Computed values

With revTPSS, we obtain for In2AlN2As [Cm, #8] (remark: doubtful: it includes the strain energy of another functional's geometry) an E_f of -0.21 eV atom⁻¹.
With PET-OMat-S (machine-learned potential), we obtain for Nb8Cr [I4/mmm] (remark: without LO-TO splitting) a highest-frequency Γ mode without LO–TO splitting of 203 1/cm.